Computed values

Crystal  Case  Method  Remark  Intrinsic coercive field from the maximum slope of the switching path, forward [MV/cm]  Intrinsic switching field from the maximum slope of the energy path, backward [MV/cm]
Nd-doped polar orthorhombic HfO2 (Pca2₁) with Nd on 6.25% of cation sites and charge-compensating vacancies on 1.56% of O sites  (111) film at -2% biaxial strain, one quasi-random Hf30Nd2O63 cell, uniform polarization reversal with oxygen crossing the cation planes, through Pbcm  LDA  the same calculation in r2SCAN+rVV10 missed its lab check; real films switch at far lower fields  15.8  17.0